r²SCAN+rVV10 predicts that one Ne atom in HfSiO4 with an amorphous structure (at one cell's lowest site, centred 2.7 Å from the nearest atom of the undisturbed glass, closest contact Ne to O 2.73 Å, at rest) (remark: a learned potential made the glass) has a q_Bader(Ne) of -0.02 e, a maximum host-atom displacement of 0.03 Å and a strain energy E_strain of the host glass of 0.00 eV.
r²SCAN+rVV10 gives one Ne atom in P2O5-SiO2 glass with an atomic ratio Si:P of 8:1 (model composition Si32P4O74) (at one cell's bottleneck, in a ring of 10 Si, 1 P and 11 O atoms, centred 2.21 Å from the nearest atom of the undisturbed glass, closest contact Ne to O 2.41 Å, at the transition state) (remark: the glass is a bond-switching model) a q_Bader(Ne) of -0.03 e, a maximum host-atom displacement of 0.27 Å and a strain energy E_strain of the host glass of 0.11 eV.
r²SCAN+rVV10 gives one Ne atom in a-Si:H with 10 at.% H (H12Si108 model) (at one cell's bottleneck, in a ring of 8 Si atoms, centred 2.29 Å from the nearest atom of the undisturbed glass, closest contact Ne to Si 2.47 Å, at the transition state) (remark: a learned potential made the glass) a q_Bader(Ne) of -0.11 e, a maximum host-atom displacement of 0.20 Å and a strain energy E_strain of the host glass of 0.42 eV.
r²SCAN+rVV10 predicts that one Ne atom in amorphous Si46N32C26H28 (SiCN:H, [H] = 21 at.%) (at one cell's bottleneck, in a ring of 8 Si, 4 C and 4 N atoms, centred 1.64 Å from the nearest atom of the undisturbed glass, closest contact Ne to H 1.97 Å, at the transition state) (remark: the glass is a bond-switching model; the top is approximate, as no saddle converged) has a q_Bader(Ne) of -0.05 e, a maximum host-atom displacement of 0.33 Å and a strain energy E_strain of the host glass of 0.23 eV.
r²SCAN+rVV10 gives one Ne atom in amorphous Si2N2O (at one cell's bottleneck, in a ring of 5 Si, 4 N and 1 O atoms, centred 1.85 Å from the nearest atom of the undisturbed glass, closest contact Ne to O 2.19 Å, at the transition state) (remark: a learned potential made the glass) a q_Bader(Ne) of -0.07 e, a maximum host-atom displacement of 0.37 Å and a strain energy E_strain of the host glass of 0.67 eV.
r²SCAN+rVV10 predicts that one Ne atom in densified glassy SiO2 (at one cell's bottleneck, in a ring of 8 Si and 8 O atoms, centred 2 Å from the nearest atom of the undisturbed glass, closest contact Ne to O 2.31 Å, at the transition state) (remark: the glass is a bond-switching model) has a q_Bader(Ne) of -0.03 e, a maximum host-atom displacement of 0.48 Å and a strain energy E_strain of the host glass of 0.19 eV.